* 4Hb-TaS2 in P63/mmc, +1.5% biaxial strain in the (0001) plane: r2SCAN+D3(BJ) lattice constant a 3.392 Å, lattice constant c 23.66 Å, density 6.903 g/cm³, mean distance to the nearest neighbour 2.477 Å, shortest distance from S to its first shell of neighbours 2.470 Å, longest distance from S to its first shell of neighbours 2.484 Å [measured: unstrained TaS2 (4Hb, P63/mmc): a = 3.332, c = 23.62 Å; unstrained TaS2 (hexagonal, P63/mmc): density = 6.86 g/cm³]
* MoMn3Te4 in P-43m: r2SCAN (remark: doubtful) lattice constant a 6.179 Å, density 5.429 g/cm³, mean distance to the nearest neighbour 2.700 Å
* GaBiS in C2/m: HSE06+D3 lattice constant a 12.25 Å, lattice constant b 3.882 Å, lattice constant c 7.525 Å, density 6.186 g/cm³, mean distance to the nearest neighbour 2.470 Å, β of the conventional cell 111.2 °
* Mg2TeO5 in C2/c: r2SCAN lattice constant a 10.34 Å, lattice constant b 5.144 Å, lattice constant c 7.167 Å, density 4.827 g/cm³, mean distance to the nearest neighbour 1.923 Å, β of the conventional cell 112.3 °